Calculations on scheelite-type KO4I (at the lattice parameters of KO4Br) with HSE06@PBE yield a calculated band-gap energy of 4.08 eV.
Calculations on willemite-II Si3N4 (uniaxially strained by +1.5% along [001]) with HSE06@PBE yield a calculated band-gap energy of 5.50 eV. Measurements on unstrained Si3N4 (amorphous) find a band gap of 5.0 eV (298 K).
Calculations on K4CrPtF12 (space group R-3m) with HSE06 yield a calculated band-gap energy of 0.00 eV.
Calculations on YAlN2 (space group P4/mmm) (at the lattice parameters of YScN2) with LDA yield a calculated band-gap energy of 0.20 eV.
With PBE, we obtain for In3AlAsSb3 (space group Pmm2) a calculated band-gap energy of 0.00 eV.
With HSE06@PBE, we obtain for Cs2HfS3 (space group P21/m) (uniaxially strained by -1.5% along [001]) a calculated band-gap energy of 2.54 eV.
Calculations on NaTlF4 (space group R-3m) with HSE06@PBE yield a calculated band-gap energy of 4.67 eV.
Calculations on MgCdHF3 (space group Cmcm) (P = 12 GPa) with PBE yield a calculated band-gap energy of 4.72 eV.
Calculations on SnSi6C7 (space group R3m) (P = 4 GPa) with GFN1-xTB (tight binding) yield a calculated band-gap energy of 1.81 eV.
Calculations on Ge3Si (space group P63mc) with PBE+D2 (remark: doubtful: the gap is so narrow that the bands may be crossed or inverted) yield a calculated band-gap energy of 0.04 eV.
Calculations on ScCu3In2O6 (space group C2/m) with PBEsol+U yield a calculated band-gap energy of 1.01 eV.
With GW (G₀W₀@PBE), we obtain for GaAl2AsSb2 (space group P3m1) (-1.5% (0001) biaxial strain) a calculated band-gap energy of 0.77 eV.